Computed values

- SnCdRb2Te4 in I-42m: DFT (PBEsol) calculated largest energy gap near the Fermi level 0.712 eV, calculated highest occupied to lowest unoccupied eigenvalue gap 0.712 eV
- NaO2Cl in C2/c: hybrid DFT (HSE06) calculated largest energy gap near the Fermi level 4.415 eV, calculated highest occupied to lowest unoccupied eigenvalue gap 4.415 eV